Simulation summary

α-titanium nitride bromide, hydrogen in an interstitial position by r2SCAN+rVV10 with HSE06 band edges -> transition level below conduction band (+1/0) 0.01 eV
ZnSixGe1−xN2 (x = 0.625) [Pna2_1, #33], random mixed crystal by DFT (r2SCAN) -> volume 10.7 Å³ per atom
ScTaO4 [Pnc2], Sc vacancy by r2SCAN with HSE06 band edges (remark: further charges may be stable) -> unpaired electrons (charge +2) 1, unpaired electrons (charge 0) 1, unpaired electrons (charge -3) 0.00
Ca2Ir3O8 [R-3m], (01-12) surface, ending in half a plane of Ir over O by DFT (r2SCAN) -> tensile surface stress averaged over directions 0.2 N/m
ilmenite-type ZnMnO3 (10-17), O termination above ZnO and Mn, from the bulk band edges by r2SCAN+U -> ionization energy 7.16 eV
SrMg2Sb2 [P-3m1, #164], aluminum atom occupying a magnesium lattice site, defect formation energy minimized over growth conditions by r2SCAN+rVV10 with HSE06 band edges -> formation energy with Fermi level in mid gap 0.26 eV
LiRuCl2F4 [P-42_1m, #113] by r2SCAN+rVV10 -> nearest neighbours (Ru–F) 1.89 Å, nearest neighbours (Li–F) 1.98 Å, nearest neighbours (Ru–Cl) 2.21 Å
chalcopyrite BeGeP2, germanium on the phosphorus site by DD-RSH-CAM -> transition level above valence band (+1/0) 0.11 eV, transition level below conduction band (+1/0) 1.58 eV, transition level above valence band (0/-1) 0.66 eV, transition level below conduction band (0/-1) 1.03 eV